zircon LuVO4; HSE06, of the electrons alone, at long wavelengths; n_max − n_min 0.168; RI 1.958